{"compound": "GaIn2PSb2(11-20)", "space_group": "P3m1", "system": "film thickness 4.4 Å", "method": "WC", "remark": "doubtful: it includes the strain energy of another functional's geometry", "surface energy per unit area [J m⁻²]": 0.4}
{"compound": "InGeTe2(11-20)", "space_group": "R-3m", "system": "film thickness 6.4 Å", "method": "r²SCAN", "surface energy per unit area [J m⁻²]": 0.4}
{"compound": "Ga4NiCa(0 0 1)", "space_group": "Pmma", "system": "film thickness 20.5 Å", "method": "HSE06", "remark": "doubtful: it includes the strain energy of another functional's geometry", "surface energy per unit area [J m⁻²]": 0.7}
{"compound": "BiLaBa(1 0 0)", "space_group": "I4/mmm", "system": "film thickness 9.9 Å", "method": "r²SCAN", "surface energy per unit area [J m⁻²]": 0.6}
{"compound": "YSbS3", "space_group": "P21/m", "system": "(010) surface, 12.2 Å film", "method": "PET-OMAD-S (machine-learned potential)", "surface energy per unit area [J m⁻²]": 0.6}
{"compound": "Ag3SF2(0 1 0)", "space_group": "Immm", "system": "film thickness 4.9 Å", "method": "HSE06", "remark": "doubtful: it includes the strain energy of another functional's geometry", "surface energy per unit area [J m⁻²]": 0.2}
{"compound": "L12 In3Tm(1 1 1)", "system": "film thickness 5.3 Å", "method": "PET-OMat-S (machine-learned potential)", "surface energy per unit area [J m⁻²]": 0.6}
{"compound": "In2ZnPd2(1 0 0)", "space_group": "P4/mbm", "system": "film thickness 3.4 Å", "method": "PET-OMAD-S (machine-learned potential)", "surface energy per unit area [J m⁻²]": 1.3}
{"compound": "CuPt3Co2(1 0 1)", "space_group": "P4/mmm", "system": "film thickness 10.4 Å", "method": "r²SCAN", "surface energy per unit area [J m⁻²]": 2.0}
{"compound": "Nb5HfC4(1 0 0)", "space_group": "C2/m", "system": "film thickness 19.9 Å", "method": "SevenNet-0 (machine-learned potential)", "surface energy per unit area [J m⁻²]": 2.0}
{"compound": "CaCu2Al2", "space_group": "P4/nmm", "system": "(100) surface, 8.3 Å film", "method": "r2SCAN+rVV10", "remark": "doubtful: it includes the strain energy of another functional's geometry", "surface energy per unit area [J m⁻²]": 1.3}
{"compound": "rock-salt AgCl(0 0 1)", "system": "film thickness 16.3 Å", "method": "MACE-MPA-0 (machine-learned potential)", "surface energy per unit area [J m⁻²]": 0.1}
{"compound": "Au4RhY5(1 1 0)", "space_group": "P4/mmm", "system": "film thickness 5.0 Å", "method": "HISS", "remark": "doubtful: it includes the strain energy of another functional's geometry", "surface energy per unit area [J m⁻²]": 1.0}
{"compound": "Eu2PBr(11-20)", "space_group": "R-3m", "system": "film thickness 4.2 Å", "method": "PBEsol", "surface energy per unit area [J m⁻²]": 0.8}
{"compound": "BiCoO3", "space_group": "Pnma", "system": "(100) surface, 10.9 Å film", "method": "LDA", "remark": "doubtful: it includes the strain energy of another functional's geometry", "surface energy per unit area [J m⁻²]": 1.2}
{"compound": "MgS", "space_group": "P42/mnm", "system": "(101) surface, 10.5 Å film", "method": "vdW-DF-cx", "remark": "doubtful: it includes the strain energy of another functional's geometry", "surface energy per unit area [J m⁻²]": 0.7}
{"compound": "Bi2PtSe(11-20)", "space_group": "R-3m", "system": "film thickness 4.0 Å", "method": "r²SCAN", "surface energy per unit area [J m⁻²]": 0.3}
{"compound": "GaPtTi(11-20)", "space_group": "P63/mmc", "system": "film thickness 8.7 Å", "method": "PBEsol", "surface energy per unit area [J m⁻²]": 2.0}
{"compound": "Ag4RhSc5(1 0 1)", "space_group": "P4/mmm", "system": "film thickness 9.7 Å", "method": "HSE06", "remark": "doubtful: it includes the strain energy of another functional's geometry", "surface energy per unit area [J m⁻²]": 1.4}
{"compound": "PtY2(0 0 1)", "space_group": "Pnma", "system": "film thickness 4.4 Å", "method": "PET-OMat-S (machine-learned potential)", "surface energy per unit area [J m⁻²]": 0.6}
{"compound": "Zn8PdCa3(1 0 0)", "space_group": "C2/m", "system": "film thickness 8.7 Å", "method": "r2SCAN+D3(BJ)-ATM", "surface energy per unit area [J m⁻²]": 1.0}
{"compound": "RhFeTa4(1 0 1)", "space_group": "P4/mcc", "system": "film thickness 5.9 Å", "method": "r²SCAN", "surface energy per unit area [J m⁻²]": 2.8}
{"compound": "ZrAg2Sr2S5(0 1 0)", "space_group": "C2/m", "system": "film thickness 3.9 Å", "method": "HSE06", "surface energy per unit area [J m⁻²]": 0.3}
{"compound": "HfTa2NbC4", "space_group": "R3m", "system": "(11-20) surface, 4.8 Å film", "method": "PET-OMAD-S (machine-learned potential)", "surface energy per unit area [J m⁻²]": 3.7}